Calculated properties

With DFT (PBEsol), we obtain for Ta2TiGe6 (space group C222) (remark: without LO-TO splitting) a maximum zone-center phonon frequency (no LO-TO splitting) of 291 cm^-1. With MACE-MPA-0 (machine-learned potential), we obtain for AlPtY2 (space group P4/mmm) (remark: without LO-TO splitting) a maximum zone-center phonon frequency (no LO-TO splitting) of 215 cm^-1. Calculations on Ir2BaAs2 (space group I4/mmm) with MACE-MPA-0 (machine-learned potential) (remark: without LO-TO splitting) yield a maximum zone-center phonon frequency (no LO-TO splitting) of 219 cm^-1. Calculations on MoV11 (space group Immm) with SevenNet-l3i5 (machine-learned potential) (remark: without LO-TO splitting) yield a maximum zone-center phonon frequency (no LO-TO splitting) of 242 cm^-1. With DFT (PBEsol), we obtain for K3H2F (space group Immm) (remark: without LO-TO splitting) a maximum zone-center phonon frequency (no LO-TO splitting) of 689 cm^-1. Calculations on Sr3Co2O4Cl2 (space group I4/mmm) with DFT (PBEsol) (remark: without LO-TO splitting) yield a maximum zone-center phonon frequency (no LO-TO splitting) of 512 cm^-1. Calculations on Al5P3As2 (space group Cm) with PET-OMat-S (machine-learned potential) (remark: without LO-TO splitting) yield a maximum zone-center phonon frequency (no LO-TO splitting) of 422 cm^-1. With DFT (PBEsol), we obtain for Pb2CdSe2Te (space group Immm) (remark: without LO-TO splitting) a maximum zone-center phonon frequency (no LO-TO splitting) of 124 cm^-1.